formula; space group; functional; remark; excess enthalpy over a mechanical mixture of Fm-3m SrO and Fm-3m SrS [meV/atom]
Sr4S3O; Pm-3m, No. 221; GGA-PBE; doubtful: the cell and its end members may not have kept one structure; 144.3
Sr2SO; P4/mmm; LDA; doubtful: the cell and its end members may not have kept one structure; 274.7
Sr4SO3; Pm-3m, No. 221; PET-OMAD-S (machine-learned potential); doubtful: the cell and its end members may not have kept one structure; 215.4